Computed values

We ran SevenNet-l3i5 (machine-learned potential) on Sr3Zr2NbO9 (P-3m1) (remark: doubtful: the cell and its end members may not have kept one structure) and found that its energy of mixing from SrNbO3 and SrZrO3 in the Pm-3m structure is 22.59 meV/atom. When Sr2ZrNbO6 (#225) is calculated with MACE-MPA-0 (machine-learned potential) (remark: doubtful: the cell and its end members may not have kept one structure), the energy of mixing from SrNbO3 and SrZrO3 in the Pm-3m structure is 16.43 meV/atom.